Computed values

| Compound | Case | Theory | Remark | Result |
|---|---|---|---|---|
| amorphous SiO2 with 4.1 OH per nm² | reaction OH* + OctPO3H2 → C8H18O3P* + H2O (OctPO3H2 = octylphosphonic acid), 2.90 nm² cell | r²SCAN+rVV10 | one patch of a glass that a learned potential made; the slab has a lower form | transition-state Bader charge of the reacting Si atom 3.35 e; transition-state Bader charge of the reacting H atom 0.66 e |
| non-crystalline Si₃N₄ with 4.3 surface NH₂ and 4.3 surface NH per square nanometer | reaction [C5H7O2]* + MoCl5 → Cl* + [C5H7O2]MoCl4 at a full inhibitor layer of acetylacetone (enol) (bound by Hacac + NH2* → C5H7O2* + NH3; 3.4 per nm²), less one molecule per cell,, surface cell area 1.16 nm² | r²SCAN+rVV10 | one patch of a glass that a learned potential made; the slab has a lower form | transition-state Bader charge of the reacting Si atom 3.07 e; transition-state Bader charge of the reacting O atom -1.22 e; transition-state Bader charge of the reacting Mo atom 2.08 e; transition-state Bader charge of the reacting Cl atom -0.53 e |